Simulation summary

Hf₀.₅Zr₀.₅O₂:Gd (6.25 cat%) in the monoclinic P21/c phase with compensating V_O on 1.56% of sites (epitaxial constraint: polar phase (001), biaxial strain -3%, orientation of lowest energy for this phase, 1 SQS, Hf₁₅Zr₁₅Gd₂O₆₃) was studied in PBEsol (remark: not checked against measurements), where its shortest edge of the pseudocubic cell equals 4.901 Å, its middle edge of the pseudocubic cell equals 5.101 Å and its longest edge of the pseudocubic cell equals 5.448 Å. t-Hf₀.₅Zr₀.₅O₂:Lu (P42/nmc) with 6.25% Lu on the cation sublattice and 1.56% charge-compensating V_O on the O sublattice (epitaxial constraint: polar phase (001), biaxial strain -2%, orientation of lowest energy for this phase, 1 SQS, Hf₁₅Zr₁₅Lu₂O₆₃) was studied in r²SCAN+rVV10 (remark: not checked against measurements), where its shortest edge of the pseudocubic cell equals 4.950 Å, its middle edge of the pseudocubic cell equals 5.117 Å and its longest edge of the pseudocubic cell equals 5.150 Å.